{"compound": "amorphous InGaZnO4 of low density (5.53 g/cm³)", "system": "Zn atom (neighbours O at 1.89, 1.94, 2.07, 2.19 and 2.37 Å; nearest metal Ga at 2.92 Å; 3.93 Å from the defect) at interstitial H (charge 0; as H on metal; nearest metals Zn at 1.7 Å, Zn at 1.8 Å, Ga at 3.1 Å, Zn at 3.4 Å and Ga at 3.6 Å)", "method": "HSE06 on r2SCAN geometries", "remark": "a learned potential made the glass; the structure isn't a minimum in HSE06; the isotropic part lacks core polarization; this form is never the stable one in HSE06", "isotropic ⁶⁷Zn hyperfine coupling [MHz]": -12.6, "principal ⁶⁷Zn hyperfine value (smallest in size) [MHz]": -10.5, "principal ⁶⁷Zn hyperfine value (middle in size) [MHz]": -12.4, "principal ⁶⁷Zn hyperfine value (largest in size) [MHz]": -14.9}